DFT results

[r²SCAN+rVV10] clean Cu(111), H2 adsorbed, 0.88 nm² surface unit cell: nearest-neighbour distance from the molecule's H to surface Cu = 2.99 Å, total Bader charge of the adsorbed molecule = -0.01 e
[PBE0-D3(BJ)//ωB97X-D3(BJ)] gas-phase dissociative ionization e⁻ + InCl2(OSiMe3) → InCl(OSiMe3)⁺ + Cl + 2 e⁻ (remark: not checked against measurements): thermochemical onset at 0 K = 11.13 eV
[HSE06 ΔSCF on r²SCAN+rVV10 geometries] amino-functionalized (001) facet of monoclinic-phase HfO2, carrying 3.8 NH2 bridges and 3.8 OH bridges per nm², Hf atom (in C6H18HfN3; bonded to 3 N, and to N and 2 O of the surface) of the adsorbed product of the step N-H* + Hf(NMe2)4 → N-Hf(NMe2)3* + HNMe2, surface concentration Γ = 0.95 nm⁻² (remark: its lab check passed, but had no case like this; the surface is metastable, as it has a lower form; its calibration, in a metal, may not carry over; the product may have lower forms; less sure for a transition metal in a compound): Hf 4f7/2 binding energy (referenced to the vacuum level of the adsorbate-free surface, calibrated to one measured line) = 19.85 eV
[r²SCAN+rVV10 on rescaled rev-vdW-DF2 geometries] Zn in place of one Ru atom 2.3 Å below the stepped Ru(10-15) surface (remark: the same calculation in rev-vdW-DF2 missed its lab check on pure metals): ΔE_sub (Zn from Zn(s), Ru to Ru(s)) = 0.15 eV, segregation energy E_seg with respect to the same type of site at a depth of 3.9 Å (negative if this site is favoured) = -0.19 eV